| crystal | symmetry | case | functional | remark | result | experimental value |
|---|---|---|---|---|---|---|
| NiAs-type SnCu | - | (10-10) facet, film thickness 3.5 Å | DFT-LDA | - | density of states N(E) averaged over approximately EF ± 0.2 eV 0.509 states/eV per atom | - |
| rhombohedral scandium orthoaluminate | R3c | - | r2SCAN meta-GGA | - | reciprocal of the direction-averaged inverse hole effective mass 1.112 m_e | - |
| monoclinic HfSiN2O | Cc | - | DFT-LDA | - | calculated band-gap energy 3.63 eV | - |
| tetragonal molybdenum diarsenide | I4/mmm | (100) facet, film thickness 8.4 Å | DFT (PBEsol) | - | density of states N(E) averaged over approximately EF ± 0.2 eV 0.778 states/eV per atom | - |
| monoclinic AlB3N3P | Cm | (010) facet, film thickness 7.0 Å | DFT (PBEsol) | - | E_vac − E_CBM 4.21 eV | - |
| trigonal Ge2ScGaTe5 | P3m1 | - | DFT-LDA | - | density of states N(E) averaged over approximately EF ± 0.4 eV 0.352 states/eV per atom | - |
| CrPt3Se8 | P2/m | sheet, 2 layers | HSE06 hybrid DFT | doubtful: this k-mesh is coarse for a metal | work function Φ 5.82 eV | - |
| MgZnO2 | Cm | (010) surface, 4.9 Å film | DFT-LDA | - | surface formation energy 1.48 J/m^2 | - |
| orthorhombic CoNiSi2 | Pmn21 | (010) facet, film thickness 10.3 Å | RPBE | - | density of states N(E) averaged over approximately EF ± 0.2 eV 0.688 states/eV per atom | - |
| α-gallia | R-3c | (0001) facet, film thickness 9.1 Å | DFT (PBE) | - | E_vac − E_CBM 4.23 eV | Ga2O3 (C2/m): electron affinity = 4 eV |
| rhombohedral MgCd3Te4 | R3m | Ga incorporated on the Cd sublattice (GaCd) (site 2 of 3), 1 of 12 replaced | DFT (PBEsol) | - | cell length a 4.589 Å; c-axis length 44.72 Å; mean distance between the dopant and its 4 nearest neighbours 2.764 Å; change in cell volume per atom 0.039 % | - |
| orthorhombic PdNiGeSi | Pmm2 | (110) facet, film thickness 7.1 Å | DFT (PBE) | - | work function Φ 4.71 eV | - |